Crystal & Space group & System & Functional & Remark & Change in fault energy per 1% of sites, estimated for a dilute random solid solution [mJ/m²] \\
\hline
Ir & Fm-3m & Cr on Ir's site at the intrinsic stacking fault on (111) & r2SCAN & this method missed its lab check & -13.2 \\
Ru & Fm-3m & Ir on Ru's site at the intrinsic stacking fault on (111) & r²SCAN (VASP) & this method missed its lab check & 10.9 \\
aluminum (Al) & Fm-3m, cubic & substitutional Se on the Al site at the (111) intrinsic stacking fault & r²SCAN (VASP) & this method missed its lab check; a lower structure may be missing & -9.6 \\
Cu & Fm-3m & Ir on Cu's site at the extrinsic stacking fault on (111) & r2SCAN & this method missed its lab check & 2.2 \\
rhodium (Rh) & Fm-3m, cubic & niobium on a rhodium site at a coherent twin boundary (CTB) on (111) & r2SCAN & this method missed its lab check & -8.9 \\
Au & Fm-3m & Sc on Au's site at the intrinsic stacking fault on (111) & r²SCAN (VASP) & this method missed its lab check & 1.4 \\
platinum (Pt) & Fm-3m, cubic & substitutional P on the Pt site at the (111) intrinsic stacking fault & r2SCAN & this method missed its lab check; a lower structure may be missing; may be too low, as whole planes slid & -97.7 \\